1. elementary step AlH(CH3)* → AlH* + CH3* on NiAl(110) with mixed Al/Ni termination: r²SCAN+rVV10//rev-vdW-DF2 (remark: the same calculation in rev-vdW-DF2 missed its lab check) activation barrier from the adsorbed reactant 1.09 eV
2. amorphous Al2O3 with 7.2 F per nm², F atom (bonded to B, and to Al of the surface; one of 2 alike) of intact adsorbed BF3, coverage 0.90 per nm²: HSE06 ΔSCF on r²SCAN+rVV10 geometries (remark: its lab check passed, but had no case like this; one small patch, and a learned potential made the glass; the surface is metastable, as it has a lower form; a bond of the surface opens) core-level F 1s binding energy (from the vacuum level of the adsorbate-free surface, calibrated to one measured line) 693.46 eV
3. atomic carbon adsorbed on ruthenium (10-15) with CO preadsorbed at 8.9 per nm², in-plane cell area 1.35 nm²: rev-vdW-DF2 (remark: this method missed its lab check on clean surfaces; the search may have missed a lower arrangement of the layer) formation energy (against CH4(g) and H2(g)) 1.06 eV, change in adsorption energy from the clean surface (positive if weaker) 0.03 eV
4. reaction Mo((CH3)3CNH)((CH3)3CN)(NH)* → Mo((CH3)3CNH2)((CH3)3CN)N* on Mo/N-terminated β-Mo2N(001): optB88-vdW//rev-vdW-DF2 (remark: this method puts whole depositions too far uphill) reaction energy (each species adsorbed separately) 0.69 eV
5. a free-standing (010) film of 6 cation layers cut from monoclinic (P21/c) ZrO2, with 1 H2O taken up on each face per 27 Å² cell: HSE06 on r²SCAN+rVV10 geometries (remark: the same calculation in r2SCAN+rVV10 missed its lab check) surface energy (mean of both faces, relative to the crystal and free H2O at 0 K) 0.62 J/m², energy change from the bare film (per H2O taken up, negative if favorable) -1.135 eV
6. gaseous InHBr2, name: dibromohydridoindium: ωB97M-V//ωB97X-D3(BJ) change in the cation's energy on relaxing from the neutral's geometry -0.76 eV, change in the anion's energy on relaxing from the neutral's geometry -1.28 eV
7. gas-phase dissociation Zr(NEtMe)2 → Zr(NEtMe) + NEtMe: ωB97M-V//ωB97X-D3(BJ) (remark: not checked against measurements; a ground state's spin is unsure; spin-contaminated) bond dissociation energy at 0 K 3.78 eV
8. amorphous InGaZnO4 of low density (5.24 g/cm³), In atom (bonded to 5 O; to 6 O without the defect; 3.66 Å from the defect) at interstitial H (charge -1; as a hydroxyl; nearest metals Zn at 2.5 Å, In at 2.5 Å, In at 2.6 Å, Zn at 2.6 Å and In at 3.6 Å): r2SCAN (remark: such values missed their lab check, which had only other elements; a learned potential made the glass; metals trap two of the electrons, and in HSE06 such forms are almost never as stable as charge +1; includes a lasting rearrangement of the glass) quadrupole coupling C_Q of ¹¹⁵In 217 MHz, field-gradient asymmetry η 0.74
9. gaseous HfEtCl, name: chloro(ethyl)hafnium: ωB97M-V//ωB97X-D3(BJ) (remark: the spin-orbit correction may lower a closed shell slightly too much) ground-state spin multiplicity 1
10. CH3C(CH)N/Mo(321): rev-vdW-DF2 net Bader charge on the adsorbate -1.35 e, work function change on adsorption (one adsorbate per 1.11 nm²) -0.31 eV, highest harmonic wavenumber of the adsorbate 3042 cm-1
11. Ta [Im-3m], Mo on Ta's site: r2SCAN relaxation volume (216-site supercell) -2.8 Å³, distance from the defect atom to the nearest Ta atom 2.80 Å, Bader charge of the Mo defect atom -0.65 e
12. aqueous hydrolysis of the Si-N bond of SiF3-NHSiH3 (Si3N4 cluster model) assisted by F⁻, 3 additional explicit water molecules, 1 M etchant, associative mechanism: ωB97M-V/C-PCM//B3LYP-D4 (remark: this method missed its lab check; the change with temperature is unreliable; another path, with a much lower barrier, may be taken instead; ωB97M-V's Si-N barriers are far below those from measured etch rates) log10 of the Eyring rate per bond in s⁻¹ (80 °C, 1 mol/L of etchant) 2.0